| crystal | symmetry | case | method | volume [Å³/atom] |
|---|---|---|---|---|
| Sc3 Se1 Te2 | #71 | - | hybrid DFT (HSE06) | 24 |
| As1 Ta1 Y1 | #139 | - | optB88-vdW | 21 |
| Co3 Ir3 Mo1 Ti1 | #115 | - | DFT (PBEsol) | 13 |
| Pt5 W1 | #189 | +1% [1$\bar{1}$00] uniaxial strain | DFT (PBEsol) | 15 |
| Ir1 Mo7 | #139 | - | hybrid DFT (HSE06) | 15 |
| Al1 Mg2 Na1 Te4 | #121 | - | DFT (r2SCAN) | 34 |
| Sc3C2 | P-3m1 | at 10 GPa | hybrid DFT (HSE06) | 14 |
| Au1 Ru2 Sc3 | #123 | - | DFT (LDA) | 16 |